α-AlF<sub>3</sub> (01-12) surface with one additional AlF<sub>3</sub> unit on it, added Al atom (originally bonded to 5 F) carrying 1 tfac (the surface has 1 F fewer; tfac = trifluoroacetylacetonate), A = 1.92 nm² per surface cell by r2SCAN+rVV10 (remark: a state may be metastable) → Bader charge of the Al atom 2.63 e, total Bader charge of the ligands -0.84 e, outward displacement of the Al atom 0.74 Å, length of the Al atom's shortest bond to the surface 1.78 Å, number of the Al atom's remaining bonds to the surface 2